Calculated properties

Crystal & Space group & Theory & Calculated smallest direct gap [eV] & Calculated electronic band gap E_g with SOC included [eV] & Calculated lowest direct bandgap including spin-orbit interaction [eV] \\
\hline
tetragonal RbNa2SbO4 & I-42m & DFT-HSE06 & 4.50 & 4.48 & 4.48 \\